| Crystal | Symmetry | Method | E$_{form}$ [eV atom⁻¹] |
|---|---|---|---|
| Zn$_4$AlSbTe$_4$ | R3m | HSE06+D3 | -0.5 |
| intermetallic HfTa$_8$MoGa$_2$ | Cccm | r2SCAN meta-GGA | -0.1 |
| BaZnSnS$_4$ (barium zinc tin sulfide) | Ama2 | r2SCAN+rVV10 | -1.2 |
| DySb3Se6 | P21/m | r2SCAN+rVV10 | -0.7 |
| intermetallic HfNb$_2$Bi | P4$_2$/mmc | r2SCAN+rVV10 | 0.0 |
| Ca$_2$TiO$_4$ (calcium titanium oxide) | Fd$\bar{3}$m | HSE06 hybrid DFT | -3.1 |
| intermetallic In$_4$Sn | R$\bar{3}$m | r2SCAN+rVV10 | 0.0 |
| K2ZrO3 | P63/mcm | HSE06+D3 | -2.7 |
| CO$_2$-III | - | HSE06+D3 | -1.3 |
| K$_4$Ca(CN$_2$)$_3$ | R$\bar{3}$m | r2SCAN meta-GGA | -0.7 |
| CaCo$_5$O$_{10}$ (calcium cobalt oxide) | P$\bar{1}$ | r2SCAN+U | -1.3 |
| schafarzikite-type MgSb$_2$O$_4$ | - | r2SCAN meta-GGA | -1.9 |
| Be$_4$Sn$_2$O$_7$ (beryllium tin oxide) | P6$_3$mc | r2SCAN meta-GGA | -2.4 |
| ReAlSi (rhenium aluminum silicide) | P4/nmm | HSE06 hybrid DFT | -0.6 |
| Sc$_{10}$O$_6$Se$_9$ | C2/m | r2SCAN+rVV10 | -2.7 |
| spinel CdAl$_2$S$_4$ | - | r2SCAN+rVV10 | -1.2 |